Calculated properties

[rev-vdW-DF2] SiH2I2 adsorbed on Si-terminated Mo5Si3(110) (remark: some starts fell apart, so it may be short-lived): nearest surface Mo distance from adsorbate I = 2.83 angstrom, shortest bond between an Si atom of the adsorbate and an Si atom of the surface = 2.42 angstrom, adsorbate I–Si bond length = 2.76 angstrom, adsorbate Si–H bond length = 1.50 angstrom